Compound, Symmetry, Theory, Result, measured
TlYS2, P63/mmc, r2SCAN+rVV10, calculated density 5.77 g/cc; signed distance to the hull of all other phases (positive above) -37 meV per atom; E_coh 4.95 eV/atom, -
TbRu2Si2, I4/mmm, r2SCAN, calculated density 8.36 g/cc; signed distance to the hull of all other phases (positive above) -176 meV per atom; total DOS at the Fermi energy 0.42 per eV per atom, -
alluaudite-like Na3In2(PO4)3, -, r2SCAN, calculated density 4.04 g/cc; signed distance to the hull of all other phases (positive above) -20 meV per atom; E_coh 4.97 eV/atom, "density = 4.048 g/cm³ (monoclinic, X-ray density)"
CsPt2Sn2, I4/mmm, PBE, calculated density 8.28 g/cc; E_coh 4.02 eV/atom; total DOS at the Fermi energy 0.55 per eV per atom, -
CuAlTe2, Cmmm, r2SCAN, calculated density 4.97 g/cc; E_coh 3.37 eV/atom, "CuAlTe2 (chalcopyrite, I-42d): density = 5.47 g/cm³ (298 K)"
LiTm2AsS2, P63/mmc, HSE06, calculated density 6.31 g/cc, -
MgOs3B4, Cmcm, r2SCAN, calculated density 12.62 g/cc; signed distance to the hull of all other phases (positive above) -14 meV per atom; E_coh 6.61 eV/atom; total DOS at the Fermi energy 0.29 per eV per atom, -
Mo3P, I-42m, PBE, calculated density 9.05 g/cc; signed distance to the hull of all other phases (positive above) -21 meV per atom; E_coh 5.97 eV/atom; total DOS at the Fermi energy 0.74 per eV per atom, "density = 9.07 g/cm³ (α-V3S type, 298 K)"